Calculated properties

perturbation theory (r2SCAN) predicts that ZnAlAsS (R3m, #160) has a clamped-ion permittivity ε_∞ used for AMSET transport calculations of 6.7.
DFT (r2SCAN) predicts that Sc3Se (Cmcm, #63) has a formation energy from the elements of -0.89 eV atom⁻¹.
hybrid DFT (HSE06) gives La3Ga5SiO14 (P3, #143) a computed lowest direct bandgap of 5.56 eV, a computed band gap in the presence of spin-orbit coupling of 5.54 eV, a mass density of 5.72 g/cm^3 and a ΔE vs. competing phases of 1 meV atom⁻¹. Experimentally, La3Ga5SiO14 (langasite, P321) has a density of 5.739 g/cm³ (single crystal).
r2SCANh gives TiTaSbO6 (P-1, #2) (remark: without LO-TO splitting) a highest optical phonon frequency at Γ of 907 cm-1.
DFT (r2SCAN) gives Bi2FeTe4 (Pnma, #62) a mass density of 7.31 g/cm^3, a ΔE vs. competing phases of 122 meV atom⁻¹ and a cohesive energy of the solid of 2.73 eV atom⁻¹.
phonons alone in r2SCAN, at 300 K predicts that Ti2ZnN MAX phase has an electron λ_mfp(300 K) of 5.29 nm.
DD-RSH-CAM with spin-orbit coupling predicts that InSiO3 (P-31m, #162) has a computed E_gap of 4.74 eV.
hybrid DFT (HSE06) gives CsGaP (Immm, #71) a computed lowest direct bandgap of 1.23 eV, a mass density of 3.85 g/cm^3 and a ΔE vs. competing phases of 47 meV atom⁻¹.
DFT (r2SCAN) gives Zr2NiAs (P21/m, #11) a formation energy from the elements of -0.93 eV atom⁻¹.
Meep, on r2SCAN+U with the gap of HSE06 predicts that NaRu2V3O12 (P-1, #2) has an extinction ratio of the wire grid at 248 nm of 21.1 dB and an optical transmission through the wire-grid polarizer (WGP) at 248 nm of 50 %.
r2SCAN+rVV10 gives Bi2Sn3Te2S4 (R-3m) a computed E_gap of 0.09 eV.
DFT (r2SCAN) gives B2 YbCd a magnetic moment of 0.00 μB per atom.
DFT (r2SCAN) predicts that a NbPdSi(210) slab (Pnma, #62) has a work function Φ of 4.66 eV.
r2SCAN+rVV10 predicts that low-temperature covellite (CuS) has a mass density of 4.81 g/cm^3, a ΔE vs. competing phases of 7 meV atom⁻¹, a cohesive energy of the solid of 3.89 eV atom⁻¹ and a N(E_F) of 0.28 per eV per atom. In the lab, CuS (P63/mmc) shows a density of 4.6 g/cm³ (288 to 298 K) and a cohesive energy of 3.473 eV per atom (298.15 K, atomisation enthalpy at 298 K).
DFT (r2SCAN) gives GaTiOF5 (P1, #1) a mass density of 3.78 g/cm^3, a ΔE vs. competing phases of 14 meV atom⁻¹ and a cohesive energy of the solid of 5.06 eV atom⁻¹.
the Boltzmann equation for a metal (on r2SCAN's electron-phonon coupling, with PBEsol's spin-orbit correction) predicts that HfReSi (P-62m, #189) has an electronic mean free path ℓ at room temperature from r²SCAN, with any spin–orbit coupling correction included of 6.2 nm, a ρ_ph(300 K) from r2SCAN with any SOC correction of 56.81 uOhm cm, a r2SCAN square-wire resistivity ρ (w = 8 nm, T = 300 K, any SOC correction included) of 40.7 uOhm cm, a Drude relaxation time at room temperature (r2SCAN, with any spin-orbit correction) of 16.9 fs, an electrical resistivity anisotropy ratio (max/min) of 3.94 and a phonon-limited resistivity along the most conductive direction at room temperature of 28.56 uOhm cm.